DFT results

[r²SCAN] InGa2AlO6 (R3), +0.5% uniaxial strain along [1-100]: mean ε_trans = -0.159 %
[PET-OMat-S (machine-learned potential)] ordered Ga0.5Al1.5BSb3 (P31m): Hill-averaged shear modulus GH = 32.77 GPa, Young's modulus (Voigt–Reuss–Hill average) = 82.27 GPa, elastic stiffness constant C11 = 97.26 GPa, elastic stiffness constant C12 = 33.78 GPa, elastic stiffness constant C13 = 29.37 GPa, elastic stiffness constant C33 = 127.2 GPa